When substitutional P on the Si site in spinel silicon nitride (Wyck. 8a, frac. coords. 0.12 0.12 0.12) is calculated with HSE06, the transition level (+/-) above Ev is 4.24 eV and the transition level (+/-) below Ec is 0.51 eV.